{"compound": "Sn4CaTe5(001)", "space_group": "I4/mmm, no. 139", "system": "against: InP", "method": "band alignment in G0W0 (on r2SCAN's bands)", "remark": "about 0.5 eV less on a face of like energy", "barrier for electrons from InP by G0W0 [eV]": 0.67}